DFT results

Q: What does hybrid DFT (HSE06) give for Cs2GeBrCl3 (space group Imm2)?
A: The calculated band gap is 1.99 eV.

Task: estimate the a learned potential, quasi-harmonic to first order, on a structure that the potential relaxed and DFT didn't result for Mg4Ir7Sb6 (space group Im-3m).
Answer: average linear thermal expansion coefficient at 300 K (machine-learning potential) 9.5 ppm/°C, average coefficient of linear thermal expansion between 300 and 1000 K from a machine-learned interatomic potential 9.8 ppm/°C, mean Grüneisen constant at 300 K using a machine-learned force field 2.02, thermal pressure coefficient αK_T at 300 K (MLIP) 4.42 MPa/K, αa(300 K) from a machine-learned interatomic potential 9.5 ppm/°C and coefficient of thermal expansion in the b direction at 300 K calculated with a machine learning interatomic potential 9.5 ppm/°C

Q: What does r2SCAN+rVV10 give for Cu4TeS3 (space group P-3m1)?
A: The largest plasma energy ħω_p along any direction is 4.03 eV and the plasma frequency anisotropy (ωp,max − ωp,min) is 1.51 eV.

Task: estimate the Boltzmann equation in PET-MAD, on a structure that the potential relaxed and DFT didn't result for NaAuO2 (space group C2/m) (temperature: 300).
Answer: orientationally averaged κph at T = 300 K from the BTE with MLIP force constants 16.32 W/(m·K), lattice thermal conductivity along the most conductive direction at 300 K from the Boltzmann transport equation with a machine-learned potential 39.70 W/(m·K), κL along the lowest-κ direction at 300 K (MLIP, BTE) 3.29 W/(m·K), lattice thermal conductivity anisotropy ratio κ_max/κ_min at 300 K (BTE, machine-learned potential) 12.07, isotropic average of κl at 300 K in the absence of isotopic disorder (MLFF-based Boltzmann transport calculation) 16.33 W/(m·K) and mean relative phonon linewidth at 300 K (BTE, machine-learning potential) 2.8 %

Q: What does r2SCAN+rVV10 give for SiHBr (space group C2/m)?
A: The calculated band gap is 2.48 eV.

Task: estimate the r2SCAN+rVV10 result for NaPb2SbTe4 (space group Cmmm).
Answer: atomic volume 33.0 A^3/atom

Task: estimate the r2SCAN+D4, averaged at 300 K result for Li2BiO2(OH) (space group Pm).
Answer: ⟨mh*⟩ 0.78 mₑ

Task: estimate the DFT (r2SCAN) result for Sc2HfAl2C3O2 (space group R3m).
Answer: formation energy -1.71 eV/atom

Task: estimate the DFT (r2SCAN) result for antiperovskite La3AlC.
Answer: formation energy -0.28 eV/atom

Q: What does DFT (r2SCAN) give for ScAl3C2O2 (space group R-3m)?
A: The electronic part of the relative permittivity (εel) is 6.44, the frequency of the lowest-lying optical mode is 136 cm⁻¹, the ω_max(Γ) with LO–TO splitting is 844 cm⁻¹, the highest principal index of refraction is 2.58 and the maximum principal value of the scandium Born effective charge tensor is 4.90 e.

Q: What does DFT (r2SCAN) give for CaIn6Sn (space group Fm-3m)?
A: The calculated band gap is 0.00 eV.

Q: What does DFT (PBEsol) give for ZrTiGa (space group P63/mmc)?
A: The formation energy is -0.41 eV/atom.